First-principles data

PBEsol + Landauer transport gives the Σ33 (441)[1-10] symmetric tilt grain boundary in bcc Mo (remark: the same calculation in r2SCAN missed its lab check) a specific resistance of 0.790 fΩ m², a mean electron reflection probability of 49.0 % and a Landauer conductance per area of 0.6203 ×10¹⁵ S/m².
r²SCAN-D4/SMD//B3LYP-D4 with 12 explicit outer waters predicts that the reaction [VF2(H2O)4]⁺ + F⁻ ⇌ [VF3(H2O)3] + H2O in aqueous solution (remark: the same calculation in ωB97M-V/SMD missed its lab check; the method's mean absolute error on like measurements is 1.9 log units) has a log10 of the binding constant at 25 °C of 0.1.
r²SCAN+rVV10//rev-vdW-DF2 predicts that the bond scission of adsorbed SiH2F2 that gives SiHF2* and H* on iridium (211) (remark: the same calculation in rev-vdW-DF2 missed its lab check; it probably has a faster way to split; the saddle is mainly another motion than the bond's breaking) has an activation barrier from the adsorbed reactant of 0.06 eV and an energy of the transition state relative to the gas-phase reactant of -0.39 eV.
B3LYP-D4/C-PCM gives the third transition state in the aqueous cleavage of the Si-Si bond of SiH-Si across the dimer of a nine-atom cage cut from Si(100) and capped with H (a cluster model of silicon) by HF2⁻ (3 further explicit waters, etchant at 1 mol/L, associative path; at this point: H transfer) a Si-Si distance (bond to the leaving group) of 4.270 Å and a magnitude of the imaginary frequency of 414 cm-1.
RPBE//rev-vdW-DF2 predicts that the reaction ScHCp2* + H* → ScCp2* + H2* on Al/Sc-terminated Al3Sc(111) (remark: this method puts whole depositions too far uphill) has a reaction energy (each species adsorbed separately) of 0.42 eV.
r2SCAN predicts that an O atom (bonded to 3 In; 2.68 Å from the defect) at an O vacancy holding one H (charge +1; as H on metal; the missing O was bonded to 3 In and 1 Ga; nearest metals Ga at 1.9 Å, In at 2.5 Å, In at 2.5 Å, In at 2.6 Å and Ga at 3.3 Å) in InGaZnO4 in a low-density amorphous state at 5.53 g/cm³ (remark: such values missed their lab check; a learned potential made the glass) has a quadrupole coupling C_Q of ¹⁷O of 3.27 MHz and a field-gradient asymmetry η of 0.13.
r²SCAN+rVV10 predicts that SiMe3Cl adsorbed on amorphous SiO2 with 4.1 F per nm² (not dissociated, surface concentration 0.69E14 cm-2) (remark: one small patch, and a learned potential made the glass; the surface is metastable, as it has a lower form) has a net Bader charge on the adsorbate of 0.03 e and a vacuum level shift on adsorption of -0.37 eV.
PBEsol gives polar orthorhombic ZrO2 (space group 29) with cation-site Sr at 6.25% and compensating O vacancies on 3.12% of the O sublattice (single-domain (001) epitaxial film at -2% in-plane biaxial strain, single Zr30Sr2O62 SQS, 1 ∥ long axis, 3 ∥ polarization defined relative to the fluorite phase) (remark: not checked against measurements) an elastic constant C11 of 373 GPa, an elastic constant C22 of 320 GPa, an elastic constant C33 of 356 GPa, an elastic constant C23 of 126 GPa, an elastic constant C13 of 130 GPa and an elastic constant C12 of 171 GPa.